| Compound | Case | Theory | Remark | Result |
|---|---|---|---|---|
| β-Si₃N₄(0001) termination carrying 6.0 NH₂ + 6.0 NH per nm² | surface N atom (bonded to H and Si, and to Hf of the adsorbate; accepting an H bond from N; 0.1 Å above the adsorbate-free surface's top heavy atom) beside the adsorbed product of the step N-Hf(NEtMe)3* + N2H4 → N-Hf(NEtMe)2(NHNH2)* + HNEtMe (earlier: Hf(NEtMe)4 binds at N-H and loses NEtMe as HNEtMe), coverage 0.67 per nm² | HSE06 ΔSCF on r²SCAN+rVV10 geometries | its lab check passed, but had no case like this; the product may have lower forms | E_B(N 1s) (adsorbate-free surface E_vac = 0, calibrated to one experimental line) 400.35 eV; N 1s chemical shift referenced to the substrate's own N 1s line -0.09 eV |
| (101) facet of SiO₂ in the α-cristobalite phase capped with 4.9 NH₂ per nm² | N atom (in C9H24HfN3; bonded to 2 C and Hf; accepting an H bond from N) of the adsorbed product of the step N-H* + Hf(NEtMe)4 → N-Hf(NEtMe)3* + HNEtMe, coverage 0.61 per nm² | r²SCAN ΔSCF on r²SCAN+rVV10 geometries | its lab check passed, but had no case like this; one of several forms of this termination; the surface is metastable, as it has a lower form; the product may have lower forms | E_B(N 1s) (adsorbate-free surface E_vac = 0, calibrated to one experimental line) 402.03 eV |